Calculated properties

ScB3S6 (space group P321, no. 150) by r²SCAN+rVV10 => formation energy from the elements -0.83 eV/atom
CaLa2IrO6 (space group Pc) by DFT (r2SCAN) (remark: the magnetic order is undecided) => largest local moment 0.50 μ_B, μ_0M 0.08 T, energetic preference for ferromagnetism over the lowest-lying alternative ordering 1 meV per magnetic atom
Cd4AlPTe4 (space group P21) by PET-MAD, harmonic, on a structure that the potential relaxed and DFT didn't => frequency of the softest zone-centre optic mode with a machine-learning interatomic potential (negative when imaginary) 11 cm^-1, highest zone-centre mode wavenumber from an ML force field neglecting LO/TO splitting 456 cm^-1, minimum phonon frequency over cell-doubling q-points with a machine-learned interatomic potential (negative values denote imaginary frequencies) 5 cm^-1, MLIP minimum phonon frequency ω_min (negative if imaginary, otherwise 0) 0 cm^-1, maximum phonon frequency (machine-learning potential) 470 cm^-1, first moment of the normalised phonon DOS from a machine-learned potential 137 cm^-1
V3W5Cu2 (space group P21/m) by DFT (r2SCAN) (remark: the magnetic order is undecided) => net spin moment 0.04 μB per atom